Simulation summary

Task: estimate the r2SCAN meta-GGA result for a Zn atom (bonded to 3 O; to 4 O without the defect; 1.61 Å from the defect) at an O vacancy (charge 0; the missing O was bonded to 1 Ga and 3 Zn; nearest metals Zn at 1.6 Å, Ga at 1.6 Å, Zn at 1.8 Å, Ga at 3.0 Å and Zn at 3.0 Å) in non-crystalline Ga-Zn oxide of metal composition Ga:Zn = 1:1 (remark: such values missed their lab check; a learned potential made the glass).
Answer: ⁶⁷Zn quadrupole coupling constant (C_Q) -14.4 MHz and quadrupolar asymmetry 0.27

Task: estimate the HISS result for N on Si's site near the interface of pseudomorphic Si0.75Ge0.25 on Si(001) (z = 0.3 Å into Si0.75Ge0.25, with z = 0 at interface 1) (remark: one site in one model; shallow levels aren't counted).
Answer: most stable defect charge state with the Fermi energy at the valence-band maximum of Si0.75Ge0.25 1 e and stable charge state at the CBM of Si0.75Ge0.25 -1 e

Task: estimate the DD-r²SCAN result for P on In's site in zinc-blende InP (F-43m) (net spin 1 μB at charge +1 and 0 μB at charge 0, in a metastable form at charge 0) (remark: such values missed their lab check).
Answer: reorganization energy in charge state +1, from the optimized geometry of charge state 0 0.21 eV, Huang–Rhys factor S for relaxation in charge state +1 from the geometry of charge state 0 14, effective phonon energy ħΩ in charge state +1, along the +1/0 configuration coordinate 14 meV, reorganization energy in charge state 0, from the optimized geometry of charge state +1 0.21 eV, Huang–Rhys factor S for relaxation in charge state 0 from the geometry of charge state +1 13 and effective phonon energy ħΩ in charge state 0, along the +1/0 configuration coordinate 14 meV

Task: estimate the rev-vdW-DF2 result for a 5-atom Co cluster on the bare, p(2×2)-reconstructed Si(100) surface with buckled dimers (unreacted with the surface) (remark: the same calculation in r2SCAN+rVV10 missed its lab check; an atom lies within the surface; rests on an intact structure that is metastable against reacting with the surface; the flat form isn't level).
Answer: relative energy of the upright or heaped isomer with respect to the flat-lying isomer -0.35 eV

Q: What does r²SCAN molecular dynamics give for the recoil ejection of GeH from the surface of Si0.5Ge0.5(100) with Si-bonded OH and Ge-bonded H on each dimer, placed on alternate sides of the row (kick along the outward normal to the group GeH as a whole, which has 1 Ge-Ge and 2 Ge-Si bonds to the surface and whose Ge lies 2.12 Å below the highest atom, 1.22 nm² cell at 0 K, one trajectory after a recoil of 8.166 eV, the departing fragment being the kicked atoms with any ligands that hung on them, less any that have broken away)?
A: The upward displacement of the departing fragment at t = 11.8 fs is 0.53 Å, the upward displacement of the departing fragment at t = 23.8 fs is 1.02 Å, the upward displacement of the departing fragment at t = 38.8 fs is 1.52 Å, the upward displacement of the departing fragment at t = 57.32 fs is 2.00 Å, the upward displacement of the departing fragment at t = 82.86 fs is 2.52 Å and the upward displacement of the departing fragment at t = 112.17 fs is 3.02 Å.

Q: What does r2SCAN meta-GGA give for Ta segregated at the Σ3 (111)[1-10] symmetric tilt grain boundary in fcc Rh (one impurity atom per 0.75 nm²) (remark: not checked against measurements; the host has moments that may be an artifact)?
A: The solute energy at the most stable free-surface site on either side of the fracture, relative to substitutional solution in bulk Rh (negative = segregates) is -0.41 eV.

Task: estimate the r²SCAN+rVV10//rev-vdW-DF2 result for Ru(dmbd)(CO)3 adsorbed on Ru(10-15) (dmbd: 2,3-dimethylbutadiene) (remark: the same calculation in rev-vdW-DF2 missed its lab check).
Answer: adsorption energy E_ads (negative = bound) -5.60 eV and formation energy relative to Ru(s), CH4(g), H2O(g) and H2(g) 7.05 eV

Task: estimate the r2SCAN meta-GGA result for a free-standing 1.14 nm thick (110) film of WSi2 (I4/mmm) (5 atomic layers thick, top surface covered by an ordered nitrogen overlayer at 5.6 atoms nm⁻²) (remark: not checked against measurements).
Answer: energy of adsorption per nitrogen atom from 1/2 N2, negative when bound, neglecting zero-point vibrations -0.48 eV